First-principles data

LiZn2GaAl [I-4m2] | r2SCAN | cell length a 3.802 Å | lattice parameter c 12.00 Å | ρ 4.487 g/cc | mean NN distance 2.593 Å
AgTlSe2 [R-3m], -1.2% biaxial strain in the (11-20) plane | PBEsol | cell length a 3.990 Å | lattice parameter c 19.17 Å | ρ 8.757 g/cc | mean NN distance 2.742 Å | shortest Se nearest-neighbour distance 2.688 Å | distance from Se to its farthest first-shell neighbor 2.932 Å
CdLi2Se2SnTe2 [No. 5] | r2SCAN | cell length a 13.77 Å | unit-cell edge length b 6.164 Å | lattice parameter c 6.138 Å | ρ 4.654 g/cc | mean NN distance 2.609 Å | conventional unit-cell parameter β 115.6 deg
MoRh2 [No. 71] | r2SCAN | cell length a 2.713 Å | unit-cell edge length b 3.828 Å | lattice parameter c 8.231 Å | ρ 11.72 g/cc | mean NN distance 2.713 Å